First-principles data

monoclinic HfO₂(010) sandwiched between TiN(001) electrodes with an excess of 3.7 O atoms/nm², Ti atom (bonded to 1 H at 1.97 Å and 5 N at 2.02 to 2.17 Å; bonded to the added H; 4.1 Å into the electrode from the electrode's other outer plane) at interstitial H (2.7 Å into the electrode from the electrode's outer plane) in a stack by r2SCAN ΔSCF (remark: atoms' shifts narrowly missed their lab check; one small model of the interface) => Ti 2p chemical shift relative to the same atom in the absence of the defect -0.18 eV
monoclinic HfO2 (P21/c), Sc on Hf's site next to Ti on Hf's site, charge -1, atom: Ti with 7 O at 1.83 to 2.34 Å, part of the defect by PBEsol ΔSCF on r2SCAN geometries (remark: such values missed their lab check, which had only other elements) => Ti 2p core-level binding energy shift relative to substitutional Ti on the Hf site in charge state 0 -0.29 eV
Ti₃AlC(001)/m-HfO₂(001)/Ti₃AlC(001) stack, Ti atom (bonded to 1 O at 2.15 Å, 1 C at 2.15 Å, 1 B at 2.23 Å and 2 Al at 2.78 to 2.88 Å; bonded to the added B; in the electrode's outer plane) at interstitial B (0.6 Å outside the electrode's outer plane) in a stack by r2SCAN ΔSCF (remark: atoms' shifts narrowly missed their lab check; one small model of the interface; the stack's own moments are left out) => Ti 2p chemical shift relative to the same atom in the absence of the defect -0.02 eV
orthorhombic Hf₀.₅Zr₀.₅O₂ thin film between (111)-oriented TiN electrodes, Ti atom (bonded to 3 N at 2.04 to 2.10 Å and 2 O at 2.12 to 2.19 Å; 3.8 Å from the defect's centre; in the electrode's outer plane that the polarization points towards) at Cl on O's site (1.6 Å into the orthorhombic Hf0.5Zr0.5O2 from the electrode's outer plane that the polarization points towards) in a stack by PBEsol ΔSCF on r2SCAN geometries (remark: atoms' shifts narrowly missed their lab check; one small model of the interface; includes a wider rearrangement of the stack; atoms move off their sites; the stack's own moments are left out) => Ti 2p chemical shift relative to the same atom in the absence of the defect -0.24 eV, Ti 2p binding-energy shift excluding final-state screening, vs. the same atom with no defect -0.22 eV, core-hole screening contribution to the Ti 2p shift with respect to the same atom in the absence of the defect -0.02 eV
rutile TiO₂, Pt_Ti defect, charge -2, atom: Ti with 6 O at 1.89 to 2.00 Å, 3.6 Å from the defect by r2SCAN ΔSCF (remark: such values missed their lab check, which had only other elements; the ground state's spin is unsure; less sure, as charge may have moved towards the hole) => ΔBE(Ti 2p) vs. defect-free bulk -1.68 eV, core-hole screening component of the titanium 2p XPS chemical shift vs. the defect-free crystal -1.12 eV